When triclinic C20H13F3N2O2 (P-1, No. 2) is calculated with r²SCAN+rVV10, the avg. Bader vol. (C) is 10.3 Å³, the avg. Bader vol. (H) is 6.3 Å³, the avg. Bader vol. (O) is 15.3 Å³, the avg. Bader vol. (N) is 10.8 Å³ and the avg. Bader vol. (F) is 15.1 Å³.
When VNi3Rh (Cm) is calculated with r²SCAN, the avg. Bader vol. (V) is 9.1 Å³, the avg. Bader vol. (Ni) is 11.2 Å³ and the avg. Bader vol. (Rh) is 15.3 Å³.
When cubic Ca3Pb (Pm-3m, No. 221) is calculated with r²SCAN, the avg. Bader vol. (Ca) is 18.3 Å³ and the avg. Bader vol. (Pb) is 61.6 Å³.
When orthorhombic SnTe3 (Cmcm, No. 63) is calculated with r²SCAN+rVV10, the avg. Bader vol. (Sn) is 24.6 Å³ and the avg. Bader vol. (Te) is 34.4 Å³.
We ran r²SCAN on Mn2NbSi (Fm-3m) and found that its avg. Bader vol. (Mn) is 12.1 Å³, its avg. Bader vol. (Nb) is 14.9 Å³ and its avg. Bader vol. (Si) is 17.1 Å³.
We ran r²SCAN on tetragonal Li14MgSi4 (I-42d, No. 122) and found that its avg. Bader vol. (Li) is 4.0 Å³, its avg. Bader vol. (Mg) is 8.3 Å³ and its avg. Bader vol. (Si) is 59.7 Å³.
When monoclinic Cs3Ge2BO7 (C2/c, No. 15) is calculated with r²SCAN, the avg. Bader vol. (Cs) is 34.6 Å³, the avg. Bader vol. (Ge) is 7.9 Å³, the avg. Bader vol. (B) is 1.2 Å³ and the avg. Bader vol. (O) is 16.3 Å³.
When orthorhombic (NF4)(BF4) (Pbcm, No. 57) is calculated with r²SCAN+rVV10, the avg. Bader vol. (B) is 1.0 Å³, the avg. Bader vol. (N) is 3.3 Å³ and the avg. Bader vol. (F) is 13.9 Å³.
When tetragonal Ba4BiSbO (I4mm, No. 107) is calculated with r²SCAN+rVV10, the avg. Bader vol. (Ba) is 29.9 Å³, the avg. Bader vol. (Bi) is 62.4 Å³, the avg. Bader vol. (Sb) is 57.4 Å³ and the avg. Bader vol. (O) is 17.3 Å³.
We ran r²SCAN on tetragonal SrRhAl3 (P4/nmm, No. 129) and found that its avg. Bader vol. (Sr) is 22.5 Å³, its avg. Bader vol. (Rh) is 25.1 Å³ and its avg. Bader vol. (Al) is 18.7 Å³.
We ran r²SCAN+rVV10 on P2Te4O13 (P21/c) and found that its avg. Bader vol. (P) is 2.8 Å³, its avg. Bader vol. (Te) is 15.8 Å³ and its avg. Bader vol. (O) is 14.6 Å³.
We ran r²SCAN on Ti3Ir (Immm) and found that its avg. Bader vol. (Ti) is 12.3 Å³ and its avg. Bader vol. (Ir) is 25.6 Å³.